First-principles data

When adsorbed WOCl₄ on the distorted bare c-TaN(100) surface (coverage 0.65 × 10¹⁴ cm⁻², molecular state) is calculated with rev-vdW-DF2 (remark: the same calculation in r2SCAN+rVV10 missed its lab check; partly dissociated, with a bond stretched by over 18%; distant slab atoms move, so it may depend on the cell's size; the thin slab distorts; the surface is metastable, as it has a lower form), the adsorption energy (negative if bound) is -5.82 eV.
We ran RPBE//rev-vdW-DF2 on the reaction Ir(acac)(CO)2* → Ir(CH3C(O)CC(CH3)O)(CO)2* + H* on Ir(111) precovered with 2.5 acac per nm² (1.61 nm² cell, acac: acetylacetonate) (remark: the reactant is unbound in this method, so this means little) and found that its activation barrier from the adsorbed reactant is 2.23 eV.